DFT results

[GLLB-SC] SrCdGeSe4 (Ama2, No. 40): average electron effective mass = 0.48 mₑ
[MS-B86bl] Ba4PTe2Br (I4/mmm, No. 139): average electron effective mass = 0.41 mₑ
[AK13] In3Sc2N5 (C2/m, No. 12), uniaxially strained by +2% along [001]: average electron effective mass = 0.22 mₑ
[r2SCAN meta-GGA] C3H6N6O5 (P21/c), at 3 GPa (remark: doubtful): average electron effective mass = 6.78 mₑ
[r2SCAN meta-GGA] brownmillerite-type Sr2In2O5, uniaxially strained by -0.5% along [010]: average electron effective mass = 0.32 mₑ
[DFT-LDA] CaIn2SnO6 (R-3, No. 148): average electron effective mass = 0.31 mₑ
[GGA-PBEsol] In3AlP4 (Cm, No. 8): average electron effective mass = 0.10 mₑ
[rVV10] C16H22Se8 (P-1, No. 2) (remark: doubtful: the gap is so narrow that the bands may be inverted): average electron effective mass = 0.80 mₑ
[r2SCAN meta-GGA] In3Al4P4As3 (R3m, No. 160): average electron effective mass = 0.36 mₑ
[rMGGAC] Li2ZnSiSe2Te2 (C2, No. 5): average electron effective mass = 0.33 mₑ
[GGA-PBEsol] PbSnZn2Te4 (P3m1, No. 156) (remark: doubtful: the gap is so narrow that the bands may be inverted): average electron effective mass = 0.47 mₑ
[GGA-PBEsol] Sr2Ca2Sb2Te (I4/mmm, No. 139): average electron effective mass = 0.09 mₑ